Task: estimate the r2SCAN+rVV10 result for a neutral vacancy on the oxygen sublattice (V_O) (site 5 of 6) in MgO2Zn [P3m1] (48-site supercell, all Δμ = 0 relative to the elemental phases) (remark: doubtful: it includes the strain energy of another functional's geometry).
Answer: E_form 5.94 eV

Task: estimate the rVV10 result for a neutral Te vacancy (site 1 of 8) in HfTiGe2Te8 [Cm] (36-atom cell, from the pure elements).
Answer: E_form 1.75 eV

Task: estimate the RPBE result for a neutral B vacancy in AlB2-type TiB2 [P6/mmm] (24-atom cell, Ti-rich) (remark: doubtful: it includes the strain energy of another functional's geometry).
Answer: E_form 1.92 eV

Task: estimate the SevenNet-l3i5 (machine-learned potential) result for a neutral vacancy on the cadmium sublattice (V_Cd) (site 4 of 5) in Cd5S3SeTe [Cm] (30-site supercell, all Δμ = 0 relative to the elemental phases).
Answer: E_form 2.99 eV

Q: What does PBEsol give for a neutral vacancy on the carbon sublattice (V_C) in C3NSc4 [Pm-3m] (32-site supercell, all Δμ = 0 relative to the elemental phases) (remark: doubtful)?
A: The E_form is -1.68 eV.

Q: What does PBEsol give for a neutral arsenic-on-phosphorus antisite defect (As_P) in Al4AsP3 [P-43m] (32-site supercell, all Δμ = 0 relative to the elemental phases)?
A: The E_form is 0.31 eV.

Task: estimate the optB88-vdW result for a neutral titanium-on-tantalum antisite defect (Ti_Ta) in Se4TaTi [P-6m2] (24-site supercell, all Δμ = 0 relative to the elemental phases) (remark: doubtful: it includes the strain energy of another functional's geometry).
Answer: E_form -0.60 eV

Task: estimate the PET-MAD-S 1.6 (machine-learned potential) result for a neutral Mo vacancy in ZrMoSe2Te2 [Pm] (24-atom cell, from the pure elements) (remark: doubtful: it includes the strain energy of another functional's geometry).
Answer: E_form 3.69 eV

Q: What does LDA give for a neutral vacancy on the sulfur sublattice (V_S) (site 1 of 4) in a sheet of Mo3S4Te2 (27-site supercell, all Δμ = 0 relative to the elemental phases) (remark: doubtful: it includes the strain energy of another functional's geometry)?
A: The E_form is 3.08 eV.

Task: estimate the r²SCAN result for a neutral phosphorus interstitial (P_i) in Al5GaP6 [Pm] (24-site supercell, all Δμ = 0 relative to the elemental phases) (remark: doubtful: it includes the strain energy of another functional's geometry).
Answer: E_form 4.12 eV

Task: estimate the PBEsol result for a neutral F interstitial in CdIn2Se4 [P-42m] (28-atom cell, from the pure elements).
Answer: E_form -1.57 eV

Task: estimate the r²SCAN result for a neutral vacancy on the sulfur sublattice (V_S) (site 2 of 4) in NbS8W3 [Pmm2] (24-site supercell, all Δμ = 0 relative to the elemental phases) (remark: doubtful: it includes the strain energy of another functional's geometry).
Answer: E_form 2.52 eV

Q: What does r2SCAN+D3(BJ) give for a neutral vacancy on the sulfur sublattice (V_S) (site 2 of 3) in HfS3SeSn [P3m1] (24-site supercell, all Δμ = 0 relative to the elemental phases)?
A: The E_form is 4.61 eV.

Q: What does PET-OMat-S (machine-learned potential) give for a neutral antimony-on-arsenic antisite defect (Sb_As) (site 5 of 7) in As7Sb [Pm] (64-atom host supercell, Sb-rich regime) (remark: doubtful: it includes the strain energy of another functional's geometry)?
A: The E_form is 0.38 eV.

Q: What does PBE give for a neutral gallium-on-aluminum antisite defect (Ga_Al) in AlGa3N4 [P3m1] (32-site supercell, all Δμ = 0 relative to the elemental phases)?
A: The E_form is 1.84 eV.

Q: What does PET-MAD-S 1.6+D3(BJ) (machine-learned potential) give for a neutral vacancy on the antimony sublattice (V_Sb) (site 1 of 2) in Bi2SSb2Te5 [Cm] (30-site supercell, all Δμ = 0 relative to the elemental phases)?
A: The E_form is 2.01 eV.